Calculated properties

Ca3Cu2O4Br2 (I4/mmm), neutral Ca interstitial, 33-atom cell by DFT-LDA → density of states within about 0.4 eV of the Fermi level 0.121 states/eV per atom